Simulation summary

Calculations on rhombohedral sodium azide with HSE06 yield a volume of 14.9 Å^3/atom.
Calculations on MnPtTe2S (No. 164) with r²SCAN+rVV10 yield a formation energy from the elements of -0.66 eV per atom.
Calculations on ZrRuSb (No. 216) with r²SCAN yield a formation energy from the elements of -0.66 eV per atom.
With r²SCAN, we obtain for Cu2Ni3O8 (No. 12) a highest magnetic moment on any atom of 0.58 Bohr magnetons, a magnetization of 0.00 T and an energy advantage of parallel spin alignment over the best alternative arrangement of -52 meV per magnetic atom.